Computed values

monoclinic (P21/c) Hf0.5Zr0.5O2 with Sn on 6.25% of the cation sites, clamped to the polar phase's (001) plane at -2% biaxial strain, in its own lowest orientation, one quasi-random Hf15Zr15Sn2O64 cell by r²SCAN+rVV10 (remark: not checked against measurements) → energy relative to the polar o-phase (Pca2_1) film -28.0 meV per formula unit
monoclinic P21/c Hf0.5Zr0.5O2 with 3.12% cation-site Mg doping and 1.56% of O sites vacant for charge compensation, clamped to the polar phase's (001) plane at +1% biaxial strain, in its own lowest orientation, one quasi-random Zr16Hf15MgO63 cell by r2SCAN meta-GGA (remark: not checked against measurements) → energy relative to the polar o-phase (Pca2_1) film -49.0 meV per formula unit
monoclinic (P21/c) Hf0.5Zr0.5O2 with Ba on 3.12% of the cation sites and compensating vacancies on 1.56% of the O sites, clamped to the polar phase's (001) plane at +3% biaxial strain, in its own lowest orientation, one quasi-random Zr16Hf15BaO63 cell by DFT-LDA (remark: not checked against measurements) → energy relative to the polar o-phase (Pca2_1) film -89.4 meV per formula unit
Gd-substituted polar orthorhombic HfO2 with Gd on 12.5% of cation sites and 3.12% of the O sites vacant to compensate it, clamped to the polar phase's (001) plane at -2% biaxial strain, in its own lowest orientation, one quasi-random Hf28Gd4O62 cell by DFT-LDA (remark: not checked against measurements) → energy relative to the polar o-phase (Pca2_1) film -24.4 meV per formula unit
Ba-substituted polar orthorhombic ZrO2 with Ba on 6.25% of cation sites and 3.12% of the O sites vacant to compensate it, clamped to the polar phase's (001) plane at +2% biaxial strain, in its own lowest orientation, one quasi-random Zr30Ba2O62 cell by HSE06 on r²SCAN+rVV10 geometries (remark: not checked against measurements) → energy relative to the polar o-phase (Pca2_1) film -15.3 meV per formula unit
monoclinic P21/c Hf0.5Zr0.5O2 with 6.25% cation-site Lu doping and 1.56% of O sites vacant for charge compensation, clamped to the polar phase's (111) plane at +2% biaxial strain, in its own lowest orientation, one quasi-random Hf15Zr15Lu2O63 cell by HSE06 on r²SCAN+rVV10 geometries (remark: not checked against measurements) → energy relative to the polar o-phase (Pca2_1) film -2.0 meV per formula unit
polar orthorhombic (Pca21) HfO2 with Y on 6.25% of the cation sites and Nb on 6.25% of the cation sites, clamped to the polar phase's (001) plane at 0% biaxial strain, in its own lowest orientation, one quasi-random Hf28Y2Nb2O64 cell by r²SCAN+rVV10 (remark: not checked against measurements) → energy relative to the polar o-phase (Pca2_1) film 0.0 meV per formula unit
Er-substituted polar orthorhombic Hf0.5Zr0.5O2 with Er on 6.25% of cation sites and 1.56% of the O sites vacant to compensate it, clamped to the polar phase's (111) plane at -2% biaxial strain, in its own lowest orientation, one quasi-random Hf15Zr15Er2O63 cell by DFT-LDA (remark: not checked against measurements) → energy relative to the polar o-phase (Pca2_1) film -0.6 meV per formula unit
monoclinic P21/c ZrO2 with 6.25% cation-site Sr doping and 3.12% of O sites vacant for charge compensation, clamped to the polar phase's (001) plane at +2% biaxial strain, in its own lowest orientation, one quasi-random Zr30Sr2O62 cell by HSE06 on r²SCAN+rVV10 geometries (remark: not checked against measurements; the monoclinic phase is strongly distorted) → energy relative to the polar o-phase (Pca2_1) film -58.7 meV per formula unit
orthorhombic Pbcn (No. 60) HfO2 with an uncompensated O-vacancy fraction of 3.12% of the O sites, clamped to the polar phase's (111) plane at +2% biaxial strain, in its own lowest orientation, Hf32O62 cell by HSE06 on r²SCAN+rVV10 geometries (remark: not checked against measurements) → energy relative to the polar o-phase (Pca2_1) film 29.9 meV per formula unit
polar orthorhombic (Pca21) ZrO2, clamped to the polar phase's (101) plane at -1% biaxial strain, in its own lowest orientation by DFT-LDA (remark: not checked against measurements) → energy relative to the polar o-phase (Pca2_1) film 0.0 meV per formula unit
HfO2 (Pca2₁) doped with Sn at 6.25% of the cation sublattice, clamped to the polar phase's (111) plane at +2% biaxial strain, in its own lowest orientation, one quasi-random Hf30Sn2O64 cell by r2SCAN meta-GGA (remark: not checked against measurements) → energy relative to the polar o-phase (Pca2_1) film 0.0 meV per formula unit
monoclinic P21/c ZrO2 with 6.25% cation-site Er doping and 1.56% of O sites vacant for charge compensation, clamped to the polar phase's (001) plane at 0% biaxial strain, in its own lowest orientation, one quasi-random Zr30Er2O63 cell by DFT-LDA (remark: not checked against measurements) → energy relative to the polar o-phase (Pca2_1) film -23.9 meV per formula unit
polar orthorhombic (Pca21) Hf0.5Zr0.5O2 with Y on 6.25% of the cation sites and Ta on 6.25% of the cation sites, clamped to the polar phase's (001) plane at -2% biaxial strain, in its own lowest orientation, one quasi-random Hf14Zr14Y2Ta2O64 cell by DFT-LDA (remark: not checked against measurements) → energy relative to the polar o-phase (Pca2_1) film -23.9 meV per formula unit
P21/c monoclinic phase of Hf0.5Zr0.5O2 with Al dopants on 6.25% of cation sites and Ta co-dopants on 6.25%, clamped to the polar phase's (001) plane at -2% biaxial strain, in its own lowest orientation, one quasi-random Hf14Zr14Al2Ta2O64 cell by r2SCAN meta-GGA (remark: not checked against measurements) → energy relative to the polar o-phase (Pca2_1) film -46.0 meV per formula unit
vacancy-compensated Lu-doped HfO2 in the antipolar Pbca structure, 6.25% Lu on cation sites, 1.56% V_O on O sites, clamped to the polar phase's (111) plane at +2% biaxial strain, in its own lowest orientation, one quasi-random Hf30Lu2O63 cell by r2SCAN meta-GGA (remark: not checked against measurements) → energy relative to the polar o-phase (Pca2_1) film -6.6 meV per formula unit
vacancy-compensated Sr-doped HfO2 in the antipolar Pbca structure, 6.25% Sr on cation sites, 3.12% V_O on O sites, clamped to the polar phase's (001) plane at -2% biaxial strain, in its own lowest orientation, one quasi-random Hf30Sr2O62 cell by HSE06 on r²SCAN+rVV10 geometries (remark: not checked against measurements) → energy relative to the polar o-phase (Pca2_1) film -62.9 meV per formula unit
vacancy-compensated Be-doped HfO2 in the antipolar Pbca structure, 3.12% Be on cation sites, 1.56% V_O on O sites, clamped to the polar phase's (001) plane at -2% biaxial strain, in its own lowest orientation, one quasi-random Hf31BeO63 cell by DFT (PBEsol) (remark: not checked against measurements) → energy relative to the polar o-phase (Pca2_1) film -34.3 meV per formula unit
Ce-doped orthorhombic Pbcn HfO2 with 6.25% of cation sites doped, clamped to the polar phase's (001) plane at +1% biaxial strain, in its own lowest orientation, one quasi-random Hf30Ce2O64 cell by HSE06 on r²SCAN+rVV10 geometries (remark: not checked against measurements) → energy relative to the polar o-phase (Pca2_1) film 30.4 meV per formula unit
P42/nmc tetragonal ZrO2, Lu on 6.25% of cation sites, compensating O vacancies on 1.56% of O sites, clamped to the polar phase's (111) plane at +2% biaxial strain, in its own lowest orientation, one quasi-random Zr30Lu2O63 cell by r2SCAN meta-GGA (remark: the same calculation in r2SCAN+rVV10 missed its lab check; the tetragonal cell has distorted in this method) → energy relative to the polar o-phase (Pca2_1) film 0.3 meV per formula unit
Sc-substituted polar orthorhombic HfO2 with Sc on 12.5% of cation sites and 3.12% of the O sites vacant to compensate it, clamped to the polar phase's (111) plane at -2% biaxial strain, in its own lowest orientation, one quasi-random Hf28Sc4O62 cell by r2SCAN meta-GGA (remark: not checked against measurements) → energy relative to the polar o-phase (Pca2_1) film -1.2 meV per formula unit
polar orthorhombic (Pca21) Hf0.5Zr0.5O2 with Ce on 12.5% of the cation sites, clamped to the polar phase's (111) plane at 0% biaxial strain, in its own lowest orientation, one quasi-random Hf14Zr14Ce4O64 cell by r2SCAN meta-GGA (remark: not checked against measurements) → energy relative to the polar o-phase (Pca2_1) film 0.0 meV per formula unit
polar orthorhombic (Pca21) Hf0.5Zr0.5O2 with La on 12.5% of the cation sites and compensating vacancies on 3.12% of the O sites, clamped to the polar phase's (001) plane at +2% biaxial strain, in its own lowest orientation, one quasi-random Hf14Zr14La4O62 cell by r²SCAN+rVV10 (remark: not checked against measurements; the polar phase is strongly distorted; the best-oriented polar phase is strongly distorted) → energy relative to the polar o-phase (Pca2_1) film -12.1 meV per formula unit
P42/nmc tetragonal HfO2, Y on 12.5% of cation sites, compensating O vacancies on 3.12% of O sites, clamped to the polar phase's (111) plane at -2% biaxial strain, in its own lowest orientation, one quasi-random Hf28Y4O62 cell by r²SCAN+rVV10 (remark: this method missed its lab check; the tetragonal cell is distorted, and is tetragonal only on average) → energy relative to the polar o-phase (Pca2_1) film -20.2 meV per formula unit
vacancy-compensated Ba-doped Hf0.5Zr0.5O2 in the antipolar Pbca structure, 6.25% Ba on cation sites, 3.12% V_O on O sites, clamped to the polar phase's (001) plane at -2% biaxial strain, in its own lowest orientation, one quasi-random Hf15Zr15Ba2O62 cell by HSE06 on r²SCAN+rVV10 geometries (remark: not checked against measurements) → energy relative to the polar o-phase (Pca2_1) film -53.7 meV per formula unit
P21/c ZrO2 with 12.5% of the cations replaced by Ti, clamped to the polar phase's (001) plane at 0% biaxial strain, in its own lowest orientation, one quasi-random Zr28Ti4O64 cell by r²SCAN+rVV10 (remark: not checked against measurements) → energy relative to the polar o-phase (Pca2_1) film -31.9 meV per formula unit
monoclinic (P21/c) ZrO2 with Ga on 12.5% of the cation sites and compensating vacancies on 3.12% of the O sites, clamped to the polar phase's (111) plane at +2% biaxial strain, in its own lowest orientation, one quasi-random Zr28Ga4O62 cell by HSE06 on r²SCAN+rVV10 geometries (remark: not checked against measurements; the polar phase is strongly distorted) → energy relative to the polar o-phase (Pca2_1) film 14.9 meV per formula unit
tetragonal (P42/nmc) ZrO2 with Ga on 6.25% of the cation sites and compensating vacancies on 1.56% of the O sites, clamped to the polar phase's (111) plane at 0% biaxial strain, in its own lowest orientation, one quasi-random Zr30Ga2O63 cell by DFT (PBEsol) (remark: the same calculation in r2SCAN+rVV10 missed its lab check) → energy relative to the polar o-phase (Pca2_1) film -1.9 meV per formula unit
polar orthorhombic (Pca21) Hf0.5Zr0.5O2, clamped to the polar phase's (011) plane at 0% biaxial strain, in its own lowest orientation, one quasi-random Hf16Zr16O64 cell by r²SCAN+rVV10 (remark: not checked against measurements) → energy relative to the polar o-phase (Pca2_1) film 0.0 meV per formula unit
antipolar orthorhombic (Pbca) HfO2 with Mg on 6.25% of the cation sites and compensating vacancies on 3.12% of the O sites, clamped to the polar phase's (111) plane at 0% biaxial strain, in its own lowest orientation, one quasi-random Hf30Mg2O62 cell by r²SCAN+rVV10 (remark: not checked against measurements) → energy relative to the polar o-phase (Pca2_1) film -11.5 meV per formula unit
vacancy-compensated Ca-doped ZrO2 in the antipolar Pbca structure, 6.25% Ca on cation sites, 3.12% V_O on O sites, clamped to the polar phase's (001) plane at 0% biaxial strain, in its own lowest orientation, one quasi-random Zr30Ca2O62 cell by HSE06 on r²SCAN+rVV10 geometries (remark: not checked against measurements; the polar phase is strongly distorted) → energy relative to the polar o-phase (Pca2_1) film -2.2 meV per formula unit
Sc-substituted polar orthorhombic HfO2 with Sc on 6.25% of cation sites and 1.56% of the O sites vacant to compensate it, clamped to the polar phase's (111) plane at +1% biaxial strain, in its own lowest orientation, one quasi-random Hf30Sc2O63 cell by DFT-LDA (remark: not checked against measurements) → energy relative to the polar o-phase (Pca2_1) film 0.0 meV per formula unit